Computed values

Ir(111) slab with a p(2×2) array of O adatoms in threefold fcc positions (¼ monolayer), surface Ir atom (bonded to 9 Ir, and to F of the adsorbate; 1.3 Å below the adsorbate-free surface's top heavy atom) beside reacted HF (split into F (on Ir) and H (on O)), areal coverage of 0.98 per square nanometer / PBEsol ΔSCF on r2SCAN+rVV10 geometries (remark: its lab check passed, but had no case like this; other products may be lower) / Ir 4f7/2 BE (vs. EF, one-point calibration to experiment): 60.73 eV / Ir 4f7/2 core-level shift with respect to the substrate line: -0.08 eV